DFT results

According to transition-state theory on rev-vdW-DF2//r²SCAN+rVV10 (no better than guessing on published processes), the initial uptake of Mo(CO)6 after the inhibitor iodoethane (100 Pa; a full layer wherever it stays) on bare W(110) vs. amorphous Si3N4 (4.3 nm⁻² NH2, 4.3 nm⁻² NH) (precursor at 10 Pa) (remark: this method missed its lab check on sticking probabilities; first steps on ideal surfaces, not a film's selectivity; one patch of a glass that a learned potential made; the slab has a lower form; this approach missed its lab check on selectivity; uptake on W(110) is rough) has a log10 uptake rate on W(110) minus log10 uptake rate on Si3N4 at 150 °C of 2.7 and a log10 uptake rate on W(110) minus log10 uptake rate on Si3N4 at 250 °C of 1.3.